First-principles data

We ran DFT-r2SCAN on TiMo₂C₂ (space group C2/c) and found that its single-crystal elastic constant C11 is 471 GPa, its single-crystal elastic constant C12 is 117 GPa, its single-crystal elastic constant C13 is 175 GPa, its single-crystal elastic constant C22 is 415 GPa, its single-crystal elastic constant C23 is 138 GPa and its single-crystal elastic constant C33 is 454 GPa. We ran DFT-r2SCAN on MgHf₂Pd₂ (space group P4/mbm) and found that its single-crystal elastic constant C11 is 169 GPa, its single-crystal elastic constant C12 is 119 GPa, its single-crystal elastic constant C13 is 103 GPa, its single-crystal elastic constant C33 is 186 GPa, its single-crystal elastic constant C44 is 49.1 GPa and its single-crystal elastic constant C66 is 61.8 GPa. When rooseveltite (BiAsO₄) is calculated with DFT-r2SCAN, the single-crystal elastic constant C46 is -9.3 GPa. We ran DFT-r2SCAN on Y₂Si₄CN₆ (space group P2₁/c) and found that its single-crystal elastic constant C11 is 376 GPa, its single-crystal elastic constant C12 is 94.3 GPa, its single-crystal elastic constant C13 is 122 GPa, its single-crystal elastic constant C22 is 246 GPa, its single-crystal elastic constant C23 is 112 GPa and its single-crystal elastic constant C33 is 381 GPa. We ran DFT-r2SCAN on LaP₅ (space group P2₁/m) and found that its single-crystal elastic constant C46 is -11.5 GPa. When Ti₃Mn₂Ga (space group P4/mmm) is calculated with DFT-r2SCAN, the single-crystal elastic constant C11 is 312 GPa, the single-crystal elastic constant C12 is 91.0 GPa, the single-crystal elastic constant C13 is 109 GPa, the single-crystal elastic constant C33 is 255 GPa, the single-crystal elastic constant C44 is 64.0 GPa and the single-crystal elastic constant C66 is 80.4 GPa. We ran r2SCAN+U on Y₄MgMn₃O₁₂ (space group P1̄) and found that its single-crystal elastic constant C24 is -1.9 GPa, its single-crystal elastic constant C25 is 1.1 GPa, its single-crystal elastic constant C26 is 1.7 GPa, its single-crystal elastic constant C34 is -2.4 GPa, its single-crystal elastic constant C35 is -9.4 GPa and its single-crystal elastic constant C36 is -14.7 GPa. We ran DFT-r2SCAN on Al2SnO5 (space group Cmcm) and found that its single-crystal elastic constant C44 is 86.1 GPa, its single-crystal elastic constant C55 is 117 GPa and its single-crystal elastic constant C66 is 69.8 GPa. When Ca₃RhZn (space group Pmmn) is calculated with DFT-r2SCAN, the single-crystal elastic constant C11 is 63.8 GPa, the single-crystal elastic constant C12 is 33.5 GPa, the single-crystal elastic constant C13 is 28.9 GPa, the single-crystal elastic constant C22 is 43.4 GPa, the single-crystal elastic constant C23 is 9.7 GPa and the single-crystal elastic constant C33 is 60.5 GPa. We ran DFT-r2SCAN on Ga₂AlCrS₆ (space group C2/c) and found that its single-crystal elastic constant C44 is 58.6 GPa, its single-crystal elastic constant C55 is 49.2 GPa, its single-crystal elastic constant C66 is 38.1 GPa, its single-crystal elastic constant C15 is 2.5 GPa, its single-crystal elastic constant C25 is 13.2 GPa and its single-crystal elastic constant C35 is -15.2 GPa. When La2Ag2In (space group Cmmm) is calculated with DFT-r2SCAN, the single-crystal elastic constant C44 is 21.7 GPa, the single-crystal elastic constant C55 is 32.0 GPa and the single-crystal elastic constant C66 is 31.8 GPa. We ran DFT-r2SCAN on Sr2Sc2Ge2O (space group I4/mmm) and found that its single-crystal elastic constant C11 is 145 GPa, its single-crystal elastic constant C12 is 53.8 GPa, its single-crystal elastic constant C13 is 23.6 GPa, its single-crystal elastic constant C33 is 89.7 GPa, its single-crystal elastic constant C44 is 39.9 GPa and its single-crystal elastic constant C66 is 81.1 GPa.